Simulation summary

ZnTe (F-43m) with Cu on 3.12% of the Zn sites (5.6×10²⁰ cm⁻³) (periodic array of neutral dopants, at the undoped r2SCAN+rVV10 lattice, no spin-orbit coupling) was studied in TASK on r2SCAN geometries (remark: not checked against measurements), where its share of the conduction band edge on Cu equals 0.4 % and its spin splitting of the conduction band edge (minority minus majority) equals 0.000 eV.